Simulation summary

wurtzite Al0.75Sc0.25N with Hf on 2.08% of the cation sites and C on 2.08% of the anion sites, zero pressure, one Al35Sc12HfCN47 SQS, single-domain state
functional: r2SCAN
remark: not checked against measurements
e33: 2.34 C/m²
e31: -0.71 C/m²
e15: -0.24 C/m²
clamped-film piezoelectric coefficient e31,f: -1.96 C/m²